Calculated properties

PBEsol predicts that beta-Ge3N4 (P63/m) has a cell volume per atom of 12.4 Å3/atom.